- Sr2VN3 (C2/c), Ti substituting for V, 1 in 4: r²SCAN+D3(BJ)-ATM net μ_spin per cell 1 μB, highest spin moment of any atom 0.242 μB
- calcium nitride chloride (P63/mmc), neutral missing Cl atom (v_{Cl}), periodic cell with 32 atoms: DFT-r2SCAN net μ_spin per cell 1 μB, highest spin moment of any atom 0.017 μB